Simulation summary

GaO5ScSi [#62]; r2SCAN; formation energy per atom: -2.97 eV/atom
B2SSe [#160], start: r²SCAN; GW (G0W0 from r²SCAN); calculated band gap: 3.06 eV
calcium hafnium oxide [#63]; r2SCAN; formation energy per atom: -3.59 eV/atom; vs experiment: CaHfO3 (Pnma): formation enthalpy -433 kcal/mol (298 K)
Bi2F13In3O [#2], hydrogen interstitial defect; the study of a defect in DD-RSH-CAM (with r²SCAN+rVV10's lattice and size correction); DD-RSH-CAM donor ionization energy of interstitial hydrogen (level below EC): 0.70 eV; EA − E_VBM of the defect (DD-RSH-CAM): 5.27 eV; min(ET − EV, EC − ET) for the deepest defect level in DD-RSH-CAM: 0.70 eV; DD-RSH-CAM formation energy of H_i⁺ at the VBM referenced to H2 gas: -4.83 eV
Cd2FN [#122]; HSE06+D3; formation energy per atom: -0.44 eV/atom
ReTa3 [#71]; r2SCAN; atomic volume: 17.0 Å3/atom
CaHo4N4 [#10]; r2SCAN; formation energy per atom: -1.70 eV/atom
WO3 [P6cc]; r2SCAN; bulk elastic modulus: 133 GPa; vs experiment: WO3 (P21/c): bulk modulus 27 GPa
Be22Cu20Ni4PbSn [#99]; r2SCAN (remark: the magnetic order is undecided); total magnetic moment per atom: 0.01 μB/atom
high-temperature monoclinic bismuth(III) phosphate; r²SCAN+D4; mass per unit volume: 6.30 g/cm3; vs experiment: density 6.323 g/cm³
OZr3 [#150]; PBEsol; formation energy per atom: -1.39 eV/atom
Bi2NiY5(001) slab [#62], no spin; PBEsol; electron work function: 2.97 eV
N10Na2Zr7 [#12]; r2SCAN; atomic volume: 14.0 Å3/atom
rock salt lithium bromide(311) slab [#225]; r²SCAN+rVV10; surface energy per unit area: 0.37 J/m²
Ni4Si2Zr(110) slab [#136], no spin; r2SCAN; surface energy per unit area: 2.38 J/m²
As3GeLiSi2 [#62]; r²SCAN+rVV10; mass per unit volume: 3.78 g/cm3; ΔE vs. competing phases: 25 meV per atom; cohesion energy: 3.72 eV/atom
CaCu5O12V2 [#201]; r2SCAN; formation energy per atom: -1.58 eV/atom
NiPtZn2 [P4/mmm], (103) surface, no spin; r2SCAN; surface energy per unit area: 1.69 J/m²
HgK2(21-30) slab [#194]; r²SCAN+rVV10; surface energy per unit area: 0.08 J/m²
Ca2MnMo7NaO32Sr5 [#81]; r²SCAN+rVV10; formation energy per atom: -2.63 eV/atom
Ba3Ir2O9 [#167]; r²SCAN+rVV10; formation energy per atom: -1.97 eV/atom
wolframite indium orthoniobate; HSE06; calculated band gap: 4.84 eV
Na2P(0001) slab [#187]; RPBE; E_ads(H) from RPBE: -0.12 eV; RPBE adsorption energy of OH: -0.14 eV; relative adsorption energy Ead(H) − Ead(OH) at the RPBE level: 0.02 eV
Ba2Ga2In2O3Sc8 [#139]; r2SCAN; total magnetic moment per atom: 0.00 μB/atom
cuprous sulfide [#63]; r2SCAN; shear modulus: 23 GPa; E: 60 GPa
CaPa2CO4 [R-3m]; r2SCAN; total magnetic moment per atom: 0.00 μB/atom
Y5Ni8Cu4 [Imm2]; r2SCAN; formation energy per atom: -0.28 eV/atom
ZrTeO5 [C2/c]; r2SCAN; shear modulus: 109 GPa; E: 277 GPa
Ca23HfO32Sn4(100) slab [#38]; r2SCAN; surface energy per unit area: 0.69 J/m²
Be3HgSe4 [#121]; DD-r²SCANH with spin-orbit coupling; DD-r²SCANH direct–fundamental gap difference Eg,dir − Eg: 0.00 eV
AuFe2(001) slab [#139], slab: large; r2SCAN; F adsorption energy (r2SCAN): 0.39 eV
barium orthothiosilicate [#62]; r2SCAN; formation energy per atom: -1.89 eV/atom